crystal & system & method & remark & electron affinity (from the bulk band edge, polarization's positive face) [eV] & electron affinity (from the bulk band edge, polarization's negative face) [eV] \\
\hline
free-standing (100) slab of polar orthorhombic (Pca21) Hf$_{0.5}$Zr$_{0.5}$O$_2$ with 6 cation layers & polar axis along c, alternating Hf and Zr planes, 4 H$_2$O adsorbed per 26 Å² surface cell on each side & HSE06 on r2SCAN+rVV10 geometries & not checked against measurements; some molecules are loosely bound and turn easily; sensitive to the arrangement of H; the k-mesh can miss a band edge & 0.66 & 0.95 \\